Simulation summary

Formula; System; Theory; Remark; Base-10 logarithm of the first-order rate constant in s⁻¹ for reaction of the adsorbed reactant at 25 °C; Base-10 logarithm of the first-order rate constant in s⁻¹ for reaction of the adsorbed reactant at 250 °C; Base-10 logarithm of the first-order rate constant in s⁻¹ for reaction of the adsorbed reactant at 600 °C
amorphous SiO2 surface with 1.4 free OH/nm²; etch step (*O)3Si(OH) + HF(g) + NH3(g) → (*O)3SiF + H2O(g) + NH3(g) (HF replacing OH, with NH3 as the proton's relay), at the silicon atom originally bound to oxygen at 1.62, 1.63, 1.65 and 1.66 Å, with the 1.62 Å bond being cleaved, 1.45 nm² slab model; transition-state theory on HSE06-D3(BJ)//r2SCAN+rVV10 with a CCSD(T) cluster correction; "r2SCAN+rVV10 missed its lab check on barriers; a lower path may exist; one patch of a glass that a learned potential made; one site of one small amorphous model; the products lie above the transition state; the surface is metastable, as it has a lower form"; 1.6; 6.7; 9.5